DFT results

compound, space group, method, result
hexagonal RbCoF4, P-62m, r²SCAN+U, net magnetic moment μ 0.0 μB/atom
monoclinic Cu2FeCrO4, P2/m, r²SCAN+U, mass density 5.56 g/cc; formation energy ΔE_cp relative to the most competing phases 7 meV atom⁻¹